{"formula": "Ga substituting for W in amorphous W50Si20N30", "case": "mean value over the sites sampled", "xc": "DFT-r2SCAN", "remark": "not checked against measurements; a learned potential made the glass; some hops differ from the host atom's; only 2 sites gave a value; sites were chosen for an easy hop of the host's atom", "dopant–vacancy pair binding energy, adjacent W vacancy, positive if attractive [eV]": 0.47, "vacancy-assisted diffusion activation energy measured from the W self-diffusion value (difference of migration barriers, less the binding to the vacancy) [eV]": -1.72}
{"formula": "Ti substituting for W in amorphous W64B20N16", "case": "mean value over the sites sampled", "xc": "PBEsol on r2SCAN geometries", "remark": "not checked against measurements; a learned potential made the glass; sites were chosen for an easy hop of the host's atom", "dopant–vacancy pair binding energy, adjacent W vacancy, positive if attractive [eV]": 0.34}